## orthorhombic ZnSnN2 [Pna21]
PET-MAD-S 1.6 (machine-learned potential) results
E_form: -0.14 eV per atom